orthorhombic Nb₂Ta₂CN₂ (#44) by SevenNet-0 (machine-learned potential) → volume per atom 12 Å³ per atom
rhombohedral YScP₂ (#166) by LDA → volume per atom 19 Å³ per atom
orthorhombic Li₃Ti₃Ir₃SnSi₂ (#44) by r2SCAN → total (electronic + ionic) dielectric constant 30
rhombohedral AgInGe₂O₆ (#146) by r2SCAN → volume per atom 10 Å³ per atom
rhombohedral ScWN₃ (#161) by PBEsol → volume per atom 11 Å³ per atom
trigonal In₃Sb₂ (#164) by PBEsol → electron-phonon resistivity at 300 K 47 μΩ·cm
TlAlNAs (R3m) by PET-OMat-S (machine-learned potential) → lowest Γ-point phonon frequency excluding acoustic modes (imaginary reported as negative) 21.83 cm⁻¹
ScAgCd2 (Fm-3m), -0.8% biaxial strain in the (111) plane by PBEsol → volume per atom 19 Å³ per atom